Calculated properties

SiO2 on the {0001} faces of 4H-SiC, Si atom (bonded to 4 C at 1.74 to 1.90 Å; 2.8 Å from the defect's centre; 3.7 Å into the 4H-SiC from the interface at the Si face (0001) of 4H-SiC) at a Si vacancy (charge +1; spin moment 1 μB; 5.8 Å into the 4H-SiC from the interface at the Si face (0001) of 4H-SiC) in a stack
functional: PBEsol ΔSCF on HSE06 geometries
remark: atoms' shifts narrowly missed their lab check; one small model of the interface; atoms move off their sites; the frozen core made Si's shifts 12% too large in test molecules
Si 2p core-level shift in the initial-state approximation, with respect to the same atom in the absence of the defect: 0.62 eV
contribution of final-state screening to the silicon 2p XPS shift compared with the same atom without the defect: -0.14 eV

structural model 2 of SiO2 on (001)-oriented Si, Si atom (bonded to 1 H at 1.50 Å, 2 O at 1.64 Å and 1 Si at 2.28 Å; bonded to the added H; 0.5 Å into the amorphous SiO2 from the interface) at interstitial H (charge 0; spin moment 1 μB; 0.1 Å into the Si from the interface) in a stack
functional: PBEsol ΔSCF on HSE06 geometries
remark: atoms' shifts narrowly missed their lab check; one small model of the interface; the frozen core made Si's shifts 12% too large in test molecules; includes this model's interface dipole
initial-state Si 2p CLS vs. the mean line of the defect-free Si interior: 0.75 eV
final-state contribution to the Si 2p core-level shift relative to the mean line inside defect-free Si: 0.91 eV